Computed values

| formula | space group | functional | remark | formation energy per atom [eV/atom] | measured |
|---|---|---|---|---|---|
| orthorhombic Zr3Rh2PdAlIn2 | Amm2, no. 38 | MACE-MPA-0 (machine-learned potential) | - | -0.7 | - |
| monoclinic SrZrO3 | C2/c, no. 15 | optB88-vdW | doubtful: it includes the strain energy of another functional's geometry | -3.6 | SrZrO3 (Pnma): formation enthalpy = -1767.3 kJ/mol (298 K) |
| Cs2NiPdC4N4Br2 | I4/mmm | SevenNet-0 (machine-learned potential) | - | -0.3 | - |
| cubic Cr23C6 | Fm-3m, no. 225 | optB88-vdW | doubtful: it includes the strain energy of another functional's geometry | -0.1 | formation enthalpy = -87.2 kcal/mol, or -0.13 eV/atom (298 K) |
| monoclinic Ca3MgGe8O20 | Pm, no. 6 | DFT-r2SCAN | - | -2.3 | - |
| BaSrUNiO6 | F-43m | DFT-PBEsol | doubtful | -2.7 | - |
| CdSbI | P21/m | r2SCAN+D3(BJ) | - | -0.5 | - |
| tetragonal Rb2In3 | I4/mmm, no. 139 | DFT-PBEsol | - | -0.2 | - |
| monoclinic Ba4Zn2Bi3Sb | Cm, no. 8 | DFT-PBEsol | - | -0.8 | - |
| triclinic ordered FeSi0.5Ge3.5As1.5P2.5 | P1, no. 1 | r2SCAN+rVV10 | doubtful: it includes the strain energy of another functional's geometry | -0.1 | - |
| Cu2BiSbS2F4 | Amm2 | DFT-r2SCAN | - | -1.4 | - |
| Mg3CuO4 | Pm-3m | DFT-r2SCAN | - | -2.5 | - |